triclinic C12H8Cl5NO (P-1) by r2SCAN+rVV10 shifted to the HSE06 gap → principal refractive index at 589 nm (17° from a) 1.67, refractive index for 589 nm light polarised at an angle of 32° to the b-axis 1.93, 589 nm refractive index for polarization 48° off the c-axis 2.01
Ba3Sr3Bi2N2 (P63/mmc) by r2SCAN+rVV10 shifted to the HSE06 gap → no(589 nm) 3.62, n (E ∥ c, λ = 589 nm) 3.50